otherwise hydrogen-covered, 2×1-reconstructed (001) surface of silicon, reaction Ge2H5* + H* → GeH2* + GeH4(g) (elimination from an adsorbed fragment; the group's GeH3 leaves with the other site's H, and its Ge atom bonds to that site) at the two atoms of one dimer (Ge-Ge2H5 and Ge-H), simulation cell of area 2.36 nm²
functional: RPBE//r2SCAN+rVV10
remark: not checked against measurements; other bonds change too
reverse barrier (largest rise from a minimum to a saddle): 0.77 eV

a Ge dangling bond (backed by three Si) near the interface of SiO2 on relaxed Si0.75Ge0.25(001), 0.5 Å into the Si0.75Ge0.25 from interface 2, total charge +1, reaction: Ge-H → bare Ge + H in a nearby bond
functional: DFT (r2SCAN)
remark: one path at one site in one model; the products have a lower arrangement; the same calculation in HSE06 missed its lab check
reverse barrier: 0.53 eV